HSE06 predicts that vacant O site near the boundary between non-crystalline SiO2 and non-crystalline InGaZnO4 (model 2) (1.8 Å into the amorphous SiO2 from interface 2, total charge 0, reaction: the O vacancy + H2 → 2 H on its cations) (remark: one path at one site in one model; may include a change elsewhere in the stack; not checked against measurements) has a ΔE_IS vs. neutral site + H2(g) of 0.10 eV, an E_TS relative to neutral site + H2(g) of 1.91 eV and an E_FS relative to neutral site + H2(g) of -0.10 eV.